DFT results

DFT-r2SCAN run on Rh2AgSn (Fm-3m) finished: energy above the convex hull of competing phases = 28 meV per atom, density of states at the Fermi level = 0.40 per eV per atom
r2SCAN+rVV10 run on Ca3Mg2RuO3 (P4/mmm) finished: energy above the convex hull of competing phases = 99 meV per atom
HSEsol run on Cu11Hg6CdSn5BTe24 (P1) (remark: with spin-orbit coupling) finished: energy above the convex hull of competing phases = 21 meV per atom
r2SCAN+U run on Fe3V2O8(AsO4) (Cmcm) finished: energy above the convex hull of competing phases = 7 meV per atom
DFT-r2SCAN run on ordered CsMg4Sb0.375As2.625 (P4mm) finished: energy above the convex hull of competing phases = 6 meV per atom
DFT-r2SCAN run on MgRhIr2AlGe (Pnma) finished: energy above the convex hull of competing phases = 61 meV per atom, density of states at the Fermi level = 0.30 per eV per atom
DFT-r2SCAN run on La3Ta3N8 (P21/c) finished: energy above the convex hull of competing phases = -54 meV per atom
DFT-r2SCAN run on MgBe2(PO4)2 (P21/c) finished: energy above the convex hull of competing phases = -7 meV per atom
DFT-r2SCAN run on GaAlO3 (Pna21) finished: energy above the convex hull of competing phases = 34 meV per atom, atomisation energy per atom = 5.65 eV/atom
vdW-DF-cx run on ordered BiSe0.5S1.5 (Cmc21) finished: energy above the convex hull of competing phases = 32 meV per atom
DFT-r2SCAN run on BeGe20Si10N40 (Pm) finished: energy above the convex hull of competing phases = 45 meV per atom
r2SCAN+rVV10 run on Tl2Sc4O7 (C2/m) (remark: with spin-orbit coupling) finished: energy above the convex hull of competing phases = 86 meV per atom
DFT-r2SCAN run on Bi5Ir3Mo12O48 (P1) finished: energy above the convex hull of competing phases = 36 meV per atom
r2SCAN+D4 run on TaSe2Br2 (C2/m) (remark: with spin-orbit coupling) finished: energy above the convex hull of competing phases = 53 meV per atom
DFT-r2SCAN run on MgTlAs (P21/m) finished: energy above the convex hull of competing phases = 23 meV per atom
DFT-r2SCAN run on CaMgAl2Si2N6 (Pc) finished: energy above the convex hull of competing phases = 153 meV per atom, atomisation energy per atom = 5.43 eV/atom
DFT-r2SCAN run on Pt3Ag (R-3m) finished: energy above the convex hull of competing phases = 32 meV per atom
DFT-r2SCAN run on Si5O4N4 (Pmc21) finished: energy above the convex hull of competing phases = 5 meV per atom
DFT-r2SCAN run on Fe2Pd5Pt2 (C2/m) finished: energy above the convex hull of competing phases = 45 meV per atom
r2SCAN+U run on Li2ZnMo2O8 (R3) finished: energy above the convex hull of competing phases = 43 meV per atom
DFT-r2SCAN run on Rb17Na6InAl8F48 (Fm-3m) finished: energy above the convex hull of competing phases = 26 meV per atom
DFT-r2SCAN run on Ni6Hg2Cd2Zn3Al2 (Cmmm) finished: energy above the convex hull of competing phases = 29 meV per atom, density of states at the Fermi level = 0.39 per eV per atom
DFT-r2SCAN run on Mo2Au2CO2 (R-3m) finished: energy above the convex hull of competing phases = 59 meV per atom
HSEsol run on BaMg16Zn15Te32 (F222) finished: energy above the convex hull of competing phases = 40 meV per atom
DFT-r2SCAN run on ZnRe2N4 (Pbcm) finished: energy above the convex hull of competing phases = -92 meV per atom
DFT-r2SCAN run on ordered ZrNbSi2SbSe0.75S0.25 (P4mm) finished: energy above the convex hull of competing phases = 17 meV per atom, density of states at the Fermi level = 0.16 per eV per atom
DFT-r2SCAN run on TiNb4Si2Sb (I4/mcm) finished: energy above the convex hull of competing phases = -6 meV per atom, density of states at the Fermi level = 0.46 per eV per atom
DFT-r2SCAN run on Au2CrAl (I4/mmm) finished: energy above the convex hull of competing phases = 29 meV per atom, density of states at the Fermi level = 0.28 per eV per atom
DFT-r2SCAN run on lead sesquioxide (Pb2O3) (R-3) (remark: with spin-orbit coupling) finished: energy above the convex hull of competing phases = 32 meV per atom
r2SCAN+U run on Au2TiWO6 (C2) (remark: with spin-orbit coupling) finished: energy above the convex hull of competing phases = 132 meV per atom
DFT-r2SCAN run on LaHfTaO6 (P212121) finished: energy above the convex hull of competing phases = 6 meV per atom
DFT-r2SCAN run on Hf9Ti3Os8Pd8 (C2/m) finished: energy above the convex hull of competing phases = 53 meV per atom, density of states at the Fermi level = 0.31 per eV per atom